Calculated properties

MgPb4TeS3Se in Cm by DFT-r2SCAN => average volume per atom 27.2 Å3/atom
Rb2HfI6 in R-3 by HSE06+D3 (remark: without LO-TO splitting) => highest phonon wavenumber at q = 0 (without LO–TO splitting) 151 cm-1
Na3EuBi2S6 in C2/m by DFT-PBEsol => Eu–neighbour distance averaged over the 6 closest atoms 2.807 angstrom, Bi–neighbour distance averaged over the 6 closest atoms 2.803 angstrom
cubic double perovskite strontium aluminum tantalate, -2.4% [001] uniaxial strain by DFT-PBEsol => lowest optical phonon frequency at Γ (imaginary shown as negative) -75.32 cm-1